* delta-Ga2O3, at 1.5 GPa: HSE06 theoretical E_g^dir 4.506 eV [expt.: Ga2O3 (β, C2/m) at ambient pressure: smallest direct gap = 4.9 eV (ARPES)]
* trigonal MgYCuP2 (P3m1): HSEsol theoretical E_g^dir 1.899 eV
* rhombohedral GeSi3 (R3m), -0.8% equibiaxial strain in (0001): PBEsol theoretical E_g^dir 1.184 eV
* wurtzite CdO (P63mc), -1% uniaxial strain along [1-100]: PBE0 theoretical E_g^dir 1.750 eV [expt.: unstrained CdO (cubic, Fm-3m): smallest direct gap = 2.27 eV]
* rhombohedral Pb4SSe2Te (R3m), at 2 GPa: DD-r²SCANH theoretical E_g^dir 0.834 eV
* BeTe (P42/mnm): mBJ theoretical E_g^dir 2.843 eV [expt.: BeTe (F-43m): smallest direct gap = 4.1 eV (298 K)]
* ScInS2 (R-3m), -0.5% biaxial strain in the (0001) plane: SCAN0 theoretical E_g^dir 3.287 eV
* HfZrS2Se2 (Cm), +3% uniaxial strain along [010]: HSE06+D3 theoretical E_g^dir 1.501 eV, elastic strain energy 7.794 meV atom⁻¹, tension-positive uniaxial stress 3.410 GPa
* rhombohedral Pb4ZnS3Se2 (R3m): MS-B86bl theoretical E_g^dir 0.942 eV
* CaY2TiO6 (R3), on the lattice of CaIn2TiO6: r²SCAN+D3(BJ)-ATM theoretical E_g^dir 4.209 eV
* phase III KNO3: PBEsol theoretical E_g^dir 2.966 eV
* trigonal BeCd3STe3 (P3m1): PBE0+SOC theoretical E_g^dir 1.600 eV